Computed values

rev-vdW-DF2 run on cyclo[CH2CH2CH2CHCH] adsorbed on Al/Ir-terminated IrAl(110) finished: shortest C-Ir distance (adsorbate C, surface Ir) = 2.23 Å, longest C-C bond length in the adsorbate = 1.53 Å
rev-vdW-DF2 run on CH3CC(O)CCHCHC adsorbed on the Ir(111) surface finished: shortest C-Ir distance (adsorbate C, surface Ir) = 1.99 Å, longest C-C bond length in the adsorbate = 1.51 Å, C–O bond distance in the adsorbate = 1.23 Å